First-principles data

1. MgPbSe2 (P-1, triclinic), neutral selenium monovacancy (next to 2 Mg and 4 Pb), 32-atom supercell, referenced to the pure elements: DFT (r2SCAN) formation energy 2.7 eV
2. SrTl2O2 (R-3m, rhombohedral): r²SCAN+D3(BJ) electron effective mass 0.27 electron masses
3. Mg2AgInS4 (Fmm2, orthorhombic): DFT-PBEsol onset of strong absorption (10 per μm) 2.821 eV, reflectance at 589 nm 20.60 %, refractive index at 589 nm 2.638, extinction coefficient at 589 nm 0.233, refractive index at 193 nm 2.365, extinction coefficient at 193 nm 1.773
4. ordered ScAs0.25Sb0.75 (Cmmm, orthorhombic), germanium replacing arsenic, 1 of 4 replaced: DFT-PBEsol density of states within about 0.4 eV of the Fermi level 0.233 states/eV per atom
5. FeCo4, (0001) film, about 8 Å thick ({111} on the underlying cubic axes), with Pt for the outermost Co: WC work function 4.5 eV
6. SrMg5 (P4/mmm, tetragonal): DFT-PBEsol (remark: doubtful) density of states within about 0.4 eV of the Fermi level 0.469 states/eV per atom
7. BeZnI4 (I222, orthorhombic): DFT (r2SCAN) theoretical widest gap near the Fermi level 3.697 eV, theoretical gap between filled and empty levels 3.697 eV
8. Sr4Mg3 (Cmmm, orthorhombic), cadmium replacing magnesium, 1 of 12 replaced: r²SCAN-L (remark: doubtful: it includes the strain energy of another functional's geometry) substitution energy -0.3 eV